Calculated properties

| Formula | Case | Method | Remark | Result |
|---|---|---|---|---|
| an isolated pair of neutral V and Zr atoms | lowest electronic state found, relative to the separate atoms | scalar-relativistic MP2 | not checked against measurements; less sure, as one determinant describes the pair poorly | E_int at R = 0.8 Å 301.3 eV; E_int at R = 1.8 Å -1.276 eV |
| isolated system of two neutral yttrium atoms | lowest electronic state found, relative to the separated-atom limit | scalar-relativistic MP2 | not checked against measurements | E_int at R = 1 Å 205.5 eV; E_int at R = 1.1 Å 136.6 eV; E_int at R = 1.2 Å 91.24 eV; E_int at R = 1.3 Å 60.63 eV; E_int at R = 1.4 Å 40.43 eV; E_int at R = 1.5 Å 26.88 eV |
| pair of neutral S and Br atoms in vacuum | lowest electronic state found, relative to the separated-atom limit | scalar-relativistic PBE0 | not checked against measurements | E_int at R = 1.8 Å -1.096 eV; E_int at R = 2 Å -2.562 eV |
| pair of neutral Mg and W atoms in vacuum | lowest electronic state found, relative to the separated-atom limit | scalar-relativistic Hartree-Fock | not checked against measurements; lacks spin-orbit coupling, which matters here | E_int at R = 2.6 Å 0.257 eV |
| pair of neutral Ne and Sr atoms in vacuum | lowest electronic state found, relative to the separated-atom limit | scalar-relativistic CCSD(T) | not checked against measurements | E_int at R = 0.5 Å 803.9 eV; E_int at R = 0.6 Å 469.9 eV; E_int at R = 0.7 Å 275.8 eV; E_int at R = 0.8 Å 166.2 eV; E_int at R = 0.9 Å 104.7 eV; E_int at R = 1 Å 69.23 eV |
| pair of neutral Nb and Os atoms in vacuum | lowest electronic state found, relative to the separated-atom limit | scalar-relativistic CCSD(T) | not checked against measurements | E_int at R = 0.4 Å 7174.8 eV; E_int at R = 0.45 Å 5017.5 eV; E_int at R = 0.5 Å 3536.7 eV; E_int at R = 0.6 Å 1883.0 eV; E_int at R = 0.7 Å 1079.7 eV; E_int at R = 0.8 Å 635.6 eV |
| pair of neutral Te and Os atoms in vacuum | lowest electronic state found, relative to the separated-atom limit | scalar-relativistic PBE0 | not checked against measurements | E_int at R = 0.4 Å 8511.2 eV; E_int at R = 0.45 Å 5907.6 eV; E_int at R = 0.5 Å 4240.3 eV; E_int at R = 0.6 Å 2343.3 eV; E_int at R = 0.7 Å 1347.2 eV; E_int at R = 0.8 Å 797.4 eV |
| pair of neutral Sc and Nb atoms in vacuum | lowest electronic state found, relative to the separated-atom limit | scalar-relativistic CCSD(T) | not checked against measurements | E_int at R = 1.5 Å 9.210 eV; E_int at R = 1.6 Å 4.501 eV; E_int at R = 1.8 Å 0.109 eV |
| pair of neutral Mn and Ba atoms in vacuum | lowest electronic state found, relative to the separated-atom limit | scalar-relativistic r²SCAN | not checked against measurements | E_int at R = 0.7 Å 654.4 eV; E_int at R = 0.8 Å 402.3 eV; E_int at R = 0.9 Å 246.2 eV; E_int at R = 1 Å 151.1 eV; E_int at R = 1.1 Å 95.32 eV; E_int at R = 1.2 Å 61.53 eV |
| pair of neutral Co and I atoms in vacuum | lowest electronic state found, relative to the separated-atom limit | scalar-relativistic r²SCAN | not checked against measurements; r2SCAN's free Co atom has a configuration that isn't the lowest in CCSD(T) | E_int at R = 1 Å 156.9 eV; E_int at R = 1.1 Å 97.78 eV; E_int at R = 1.2 Å 62.94 eV; E_int at R = 1.3 Å 39.94 eV; E_int at R = 1.4 Å 24.85 eV; E_int at R = 1.5 Å 15.06 eV |
| an isolated pair of neutral Sc and Ru atoms | lowest electronic state found, relative to the separate atoms | scalar-relativistic MP2 | not checked against measurements; less sure, as one determinant describes the pair poorly; far from CCSD(T), as second order isn't enough | E_int at R = 1.5 Å -0.179 eV; E_int at R = 1.6 Å -3.429 eV; E_int at R = 1.8 Å -4.908 eV |
| pair of neutral Ti and Tl atoms in vacuum | lowest electronic state found, relative to the separated-atom limit | scalar-relativistic LDA | not checked against measurements | E_int at R = 0.3 Å 9964.8 eV; E_int at R = 0.35 Å 6668.7 eV; E_int at R = 0.4 Å 4568.9 eV; E_int at R = 0.45 Å 3223.9 eV; E_int at R = 0.5 Å 2343.4 eV; E_int at R = 0.6 Å 1308.0 eV |
| pair of neutral Nb and Bi atoms in vacuum | lowest electronic state found, relative to the separated-atom limit | scalar-relativistic LDA | not checked against measurements; lacks spin-orbit coupling, which matters here | E_int at R = 1.1 Å 193.4 eV; E_int at R = 1.2 Å 129.0 eV; E_int at R = 1.3 Å 86.77 eV; E_int at R = 1.4 Å 58.17 eV; E_int at R = 1.5 Å 38.55 eV; E_int at R = 1.6 Å 24.80 eV |
| pair of neutral H and Zn atoms in vacuum | lowest electronic state found, relative to the separated-atom limit | scalar-relativistic LDA | not checked against measurements | E_int at R = 0.25 Å 407.5 eV; E_int at R = 0.3 Å 262.3 eV; E_int at R = 0.35 Å 175.4 eV; E_int at R = 0.4 Å 121.4 eV; E_int at R = 0.45 Å 86.70 eV; E_int at R = 0.5 Å 63.54 eV |
| pair of neutral Sb and W atoms in vacuum | lowest electronic state found, relative to the separated-atom limit | scalar-relativistic MP2 | not checked against measurements; lacks spin-orbit coupling, which matters here | E_int at R = 1.1 Å 187.9 eV; E_int at R = 1.2 Å 123.1 eV; E_int at R = 1.3 Å 80.98 eV; E_int at R = 1.4 Å 53.28 eV; E_int at R = 1.5 Å 34.90 eV; E_int at R = 1.6 Å 21.99 eV |
| pair of neutral C and S atoms in vacuum | lowest electronic state found, relative to the separated-atom limit | scalar-relativistic CCSD(T) | not checked against measurements | E_int at R = 0.35 Å 703.6 eV; E_int at R = 0.4 Å 499.4 eV; E_int at R = 0.45 Å 364.4 eV; E_int at R = 0.5 Å 273.1 eV; E_int at R = 0.6 Å 165.0 eV; E_int at R = 0.7 Å 106.2 eV |